Simulation summary

* Mg3ZnO4 (Pm-3m), Cu substituting for Zn, 1 in 4: GGA-PBEsol (remark: doubtful) total spin moment per cell 1 Bohr magnetons, largest single-site spin moment (m$_{max}$) 0.548 Bohr magnetons
* AlBAsSb (R3m, rhombohedral): GGA-PBE density of electronic states g(E) within roughly 0.4 eV on either side of the Fermi level 0.201 states/eV per atom
* ordered Ge$_{0.6}$Si$_{0.4}$ (P1, triclinic), antimony substituting for germanium (Sb$_\text{Ge}$) (site 2 of 6), 1 in 18: GGA-PBEsol a 3.961 Å, lattice parameter b 5.621 Å, lattice parameter c 10.51 Å, ⟨d⟩ from the doped site to its 4 NNs 2.613 Å, change in average atomic volume 1.863 %
* tetragonal lanthanum dicarbide, neutral native carbon interstitial (C$_\text{i}$), 24-atom cell: r2SCAN meta-GGA max. displacement of host atoms 0.540 Å